CuAlO2 (space group P63/mmc), on the lattice of CuGaO2 by GLLB-SC -> calculated minimum direct band gap 3.889 eV